Simulation summary

formula & space group & case & method & remark & theoretical band gap [eV] & lab value \\
\hline
Ga$_4$NPAs$_2$ & P$\bar{4}$m2 & - & TASK & - & 0.87 & - \\
Pd$_3$NiNb$_4$Hf$_4$ & I4mm & - & HISS & - & 0.00 & - \\
magnesium monoxide (MgO) & F$\bar{4}$3m & - & evGW0@PBEsol & - & 6.34 & MgO (Fm-3m): band gap = 7.83 eV \\
Mg3CdHg2Se2Te4 & P1 & - & GW (G0W0@HSE06) & - & 1.96 & - \\
Al$_2$B & P6$_3$/mmc & - & rVV10 & - & 0.00 & - \\
Lu$_2$C$_3$N$_6$ & R$\bar{3}$c & - & RS-DDH & - & 6.33 & - \\
SbI$_3$Br$_2$Cl$_6$ & P$\bar{1}$ & at 3 GPa & rVV10 & - & 0.43 & - \\
PtZrGe & F$\bar{4}$3m & -4.5% biaxial strain in the (001) plane & HSE06 & - & 1.39 & - \\
KRbSeS & P3m1 & - & PBEsol & - & 0.92 & - \\
AlGa$_2$ScN$_4$ & Cmmm & +3% biaxial strain in the (010) plane & GW (G0W0@r2SCAN) & - & 1.40 & - \\
B2Se2ClF & Amm2 & - & RS-DDH & - & 4.17 & - \\
MnP2 & P6/mmm & - & optB86b-vdW+SOC & not the ground state & 0.00 & - \\
ordered Co$_2$Si$_{0.5}$Ge$_{0.5}$ & Imma & - & HSE06 & - & 0.00 & - \\
Ga$_3$Zn$_2$Sr & P6/mmm & - & HSE06 & - & 0.00 & - \\
GaPd$_6$Nb & P4/mmm & on the lattice of NbNi6Ga & HSE06 & - & 0.00 & - \\
Ba2NiSbO6 & Fm-3m & - & SCAN & - & 0.00 & - \\